Calculated properties

PBEsol+DMFT gives CuCrO2 (C2/m) a largest long-lived d-shell local moment in the paramagnetic state of 2.892 Bohr magnetons and a maximum instantaneous local moment of a d shell of 3.043 Bohr magnetons.

r²SCAN gives the InAl2N3 (100) surface (Imm2) (9.6 Å film) a surface energy of 2.0 J m-2.

r²SCAN gives a neutral Ge monovacancy (9-fold site) in Y2Ge3 (Immm) (25-atom cell) a N(E) within ~0.4 eV of EF of 0.344 states/eV per atom.

optB88-vdW gives BaMn3As3 (P63/m) a total magnetic moment per atom of 0.1 μB per atom.

HSE gives Rh3CuZn2 (Cmmm) a N(E) within ~0.4 eV of EF of 0.622 states/eV per atom.

GGA-PBEsol predicts that a Ta dopant on a W site (site 1 of 2) in tricalcium tungstate (Ca3WO6) (R-3) (1 in 4) has a substitution energy E_sub of 0.2 eV.

PET-MAD-S 1.6 (machine-learned potential) gives Y2ZnGa3 (P3m1) a softest optical mode frequency at q = 0 (negative if unstable) of 89.40 cm-1.

GGA-PBEsol predicts that a neutral I monovacancy (3-fold site) in orthorhombic europium(II) iodide (Pbca) (24-atom cell) has an average outward movement of the atoms coordinating the defect site of -0.026 Å and a maximum host-atom displacement of 0.161 Å.